With GGA-PBE, we obtain for Sb₂Ga₂YN₅ (I4̄m2, No. 119) an average DOS within approximately ±0.4 eV of the Fermi level of 0.322 states/eV per atom.

Calculations on Pd2AgSn2 (P3m1) with rSCAN yield an average DOS within approximately ±0.4 eV of the Fermi level of 0.288 states/eV per atom.

With GGA-PBEsol, we obtain for Nb₂CSn MAX phase an average DOS within approximately ±0.4 eV of the Fermi level of 0.491 states/eV per atom.

Calculations on Sn2SiGe3 (Cm) with PBE+D3(BJ) yield an average DOS within approximately ±0.4 eV of the Fermi level of 0.084 states/eV per atom and a mixing energy relative to SnSi₂ and SnGe₂ in the Cm structure of 4.223 meV/atom.

Calculations on TiMoSe2Te2 (P3m1) with r²SCAN yield an average DOS within approximately ±0.4 eV of the Fermi level of 0.304 states/eV per atom.

With PBE+D3(BJ), we obtain for Br_S (next to 3 W) in TaWS₂Se₂ (P3m1, No. 156) (sublattice concentration 1/8) (remark: doubtful: the average over energy may be far from the value at the Fermi level itself, and can even change the other way) an average DOS within approximately ±0.4 eV of the Fermi level of 0.351 states/eV per atom.

With PBE+D3, we obtain for Ag substituting for Cu (next to 9 Al and 3 Cu) in Cu3Al5 (Pm) (16.7% Ag) an average DOS within approximately ±0.4 eV of the Fermi level of 0.333 states/eV per atom.

With GGA-PBEsol, we obtain for Pb_Ga in A15 Nb₃Ga (sublattice concentration 1/8) an average DOS within approximately ±0.4 eV of the Fermi level of 1.223 states/eV per atom.

With GGA-PBE, we obtain for V_Pt[0] in half-Heusler MgPtSb (24 atoms/cell) an average DOS within approximately ±0.4 eV of the Fermi level of 0.410 states/eV per atom.

With r²SCAN, we obtain for V_Zr[0] in zirconium mononitride (ZrN) (P6₃/mmc, No. 194) (36 atoms/cell) an average DOS within approximately ±0.4 eV of the Fermi level of 0.266 states/eV per atom.

With r²SCAN, we obtain for PdCoPt₃Ni₃ (P4̄m2, No. 115) an average DOS within approximately ±0.4 eV of the Fermi level of 0.948 states/eV per atom, a spin polarisation near the Fermi level of -59.03 % and a largest local spin magnetic moment μ_spin of 2.191 μ_B.

Calculations on Cd_Sb in titanium diantimonide (TiSb₂) (I4/mcm, No. 140) (sublattice concentration 1/16) with GGA-PBEsol yield an average DOS within approximately ±0.4 eV of the Fermi level of 0.551 states/eV per atom.

With GGA-PBE, we obtain for Bi_Ga[0] (site 2 of 2) in InGa₂Bi₃ (P3m1, No. 156) (24 atoms/cell) an average DOS within approximately ±0.4 eV of the Fermi level of 0.224 states/eV per atom.

Calculations on Au substituting for Pt (site 1 of 2) in Pt3Fe (P4/mmm) (1 in 24) with GGA-PBEsol yield an average DOS within approximately ±0.4 eV of the Fermi level of 0.983 states/eV per atom, a total magnetic moment per cell of 0.000 μ_B and a largest local spin magnetic moment μ_spin of 3.303 μ_B.

Calculations on ordered Sn₀.₃₇₅Ge₀.₆₂₅ (P4̄3m, No. 215) with LDA yield an average DOS within approximately ±0.4 eV of the Fermi level of 0.055 states/eV per atom.

Calculations on Cᵢ[0] in gold (Au) (Fm3̄m, No. 225) (27 atoms/cell) with BLYP (remark: doubtful: the k-mesh, or the interpolation on it, may be too coarse) yield an average DOS within approximately ±0.4 eV of the Fermi level of 0.323 states/eV per atom.

Calculations on TaWSSe₃ (Pm, No. 6) with GGA-PBEsol yield an average DOS within approximately ±0.4 eV of the Fermi level of 0.353 states/eV per atom.

With AM05, we obtain for V_Te[0] (next to 3 Ga and 1 Li) in lithium gallium telluride (LiGaTe₂) (R3m, No. 160) (28 atoms/cell) an average DOS within approximately ±0.4 eV of the Fermi level of 0.249 states/eV per atom.

Calculations on IrPt₂Ni₅Si₄ (P3m1, No. 156) with GGA-PBE yield an average DOS within approximately ±0.4 eV of the Fermi level of 0.465 states/eV per atom.

With PW91, we obtain for TaNbCN (P3m1, No. 156) an average DOS within approximately ±0.4 eV of the Fermi level of 0.371 states/eV per atom.

Calculations on a neutral Al-on-Co antisite in CoAl (P213) (32-atom cell) with r²SCAN (remark: doubtful: the average over energy may be far from the value at the Fermi level itself, and can even change the other way) yield an average DOS within approximately ±0.4 eV of the Fermi level of 0.596 states/eV per atom.

Calculations on As substituting for Se in PdSe2 (Pbca) (1 in 16) with r²SCAN+rVV10 yield an average DOS within approximately ±0.4 eV of the Fermi level of 0.524 states/eV per atom.

With r²SCAN+rVV10, we obtain for KNi₂In₉ (P6/mmm, No. 191) an average DOS within approximately ±0.4 eV of the Fermi level of 0.310 states/eV per atom.

Calculations on V_Zr[0] in B1 zirconium monocarbide (32 atoms/cell) with GGA-PBE yield an average DOS within approximately ±0.4 eV of the Fermi level of 0.260 states/eV per atom.